crystal	symmetry	method	remark	maximum zone-center phonon frequency (no LO-TO splitting) [cm^-1]
Ag3PS4	P-43m, cubic	SOGGA11	without LO-TO splitting	437